Simulation summary

When PtCo₃Ag₃Cu in P4̄m2 is calculated with PET-OMat-S (machine-learned potential), the C44 is 49.07 GPa and the VRH Poisson's ratio is 0.410.

When SrLa2Zn3Ag3 in P-62m is calculated with PET-OMat-S (machine-learned potential), the C44 is 14.50 GPa, the VRH Poisson's ratio is 0.358, the polycrystalline longitudinal sound velocity is 3.104 km/s, the polycrystalline shear wave velocity is 1.458 km/s and the ΘD (elastic) is 167.7 K.